Calculated properties

According to PBEsol, trigonal AlInSb2 (P3m1, trigonal) (-0.75% strain applied along the [11-20] axis) has a lowest optical phonon at the zone centre (negative if imaginary) of 35.09 cm⁻¹. According to PBE+D3(BJ), hexagonal GaInSSe (P-6m2, hexagonal) ([1-100] axis strained by -3%, remaining dimensions unchanged) has a lowest optical phonon at the zone centre (negative if imaginary) of 17.47 cm⁻¹. According to PBEsol, tetragonal titanium monosilicide (TiSi) (P4/nmm, tetragonal) has a lowest optical phonon at the zone centre (negative if imaginary) of -92.89 cm⁻¹. At the SevenNet-l3i5 (machine-learned potential) level, hexagonal VTa5N6 (P-62m, hexagonal) shows a lowest optical phonon at the zone centre (negative if imaginary) of 108.9 cm⁻¹. According to rev-vdW-DF2, TiHfC2 (R3m) has a lowest optical phonon at the zone centre (negative if imaginary) of 121.3 cm⁻¹. At the LDA level, fluorite-type nickel disilicide (+2% strain applied along the [111] axis) shows a lowest optical phonon at the zone centre (negative if imaginary) of 293.8 cm⁻¹. According to PBE, trigonal ZnHgS2 (P3m1, trigonal) (+0.8% strain applied along the [0001] axis) has a lowest optical phonon at the zone centre (negative if imaginary) of 39.83 cm⁻¹. According to MACE-MPA-0 (machine-learned potential), orthorhombic scandium orthotantalate (ScTaO4) (Cmmm, orthorhombic) has a lowest optical phonon at the zone centre (negative if imaginary) of 15.86 cm⁻¹. At the GFN1-xTB (tight binding) level, hexagonal vanadium(III) nitride (VN) (P6_3/mmc, hexagonal) (+1% (0001) biaxial strain, out-of-plane dimension fixed) shows a lowest optical phonon at the zone centre (negative if imaginary) of 185.9 cm⁻¹. At the MACE-MPA-0 (machine-learned potential) level, trigonal LuYLa2O6 (P3m1, trigonal) shows a lowest optical phonon at the zone centre (negative if imaginary) of 50.17 cm⁻¹. According to PET-OMat-S+D3(BJ) (machine-learned potential), zinc-blende InP (F-43m) (+2% biaxial strain in the (001) plane) has a lowest optical phonon at the zone centre (negative if imaginary) of 286.6 cm⁻¹. At the PBE+D4 level, trigonal Al2PAs (P3m1, trigonal) shows a lowest optical phonon at the zone centre (negative if imaginary) of 85.70 cm⁻¹.